Computed values

Mg3CdO4 in P-43m, on the lattice of Mg3ZnO4; r2SCAN meta-GGA; mean distance to the nearest neighbour: 1.951 Å; mean distance from the Cd site to its 4 nearest neighbours: 2.128 Å
SrAg₂PbGe in C2, no. 5; HSE06 hybrid DFT; volume: 25 Å³/atom
Na3Ba3AsSb2 in P-62m; DFT (PBEsol); bulk modulus: 30 GPa
SnPtS₂Se₂ in P3̄m1, no. 164, +1% biaxial strain in the (0001) plane; r2SCAN+rVV10; calculated band gap: 0.3 eV